single adatom of Ru on Ta(110) with one quarter of its top-layer sites taken by Mo
functional: r²SCAN+rVV10
remark: the added element's arrangement is assumed
closest Ta separation at the diffusion saddle point (lowest-barrier hop): 2.34 Å
adatom z coordinate at the saddle point of the easiest hop, with the clean surface's topmost atom at z = 0: 1.77 Å
Bader charge at the saddle point of the lowest-barrier hop: -0.83 e
magnitude of the adatom's Hirshfeld magnetic moment (spin only) at the easiest hop's transition state: 0.00 μ_B